DFT results

* unsaturated bond on a Ga atom bonded to three N atoms, close to the interface of SiO2 on the polar faces of GaN, 0.7 Å into the GaN from interface 1, the Ga face, (0001), of GaN against SiO2, total charge 0, reaction: Ga• + H2S → Ga-SH + H: r2SCAN + harmonic transition-state theory (remark: one path at one site in one model; a route with other bond changes is lower; the released atom ends up bonded, not free; more than one step, with one saddle converged; only H's modes are counted, with one too many at the saddle; no tunnelling; not checked against measurements) H/D KIE for the forward step at 125 °C 1.0, H/D KIE for the forward step at 400 °C 1.0, reverse H/D kinetic isotope effect at 125 °C 2.4, reverse H/D kinetic isotope effect at 400 °C 1.5
* otherwise adsorbate-free InN(10-10) surface, reaction CH3* + H* → CH4(g) (recombinative desorption) at two top atoms that face each other across a trough (In-CH3 and N-H), 1.61 nm² supercell: transition-state theory on HSE06-D3(BJ)//r2SCAN+rVV10 (remark: r2SCAN+rVV10 missed its lab check on barriers) log10 of k in 1/s for the activated step at a temperature of 400 °C 1.0, log10 of k in 1/s for the activated step at a temperature of 550 °C 3.2, log10 of k in 1/s for the activated step at a temperature of 700 °C 4.7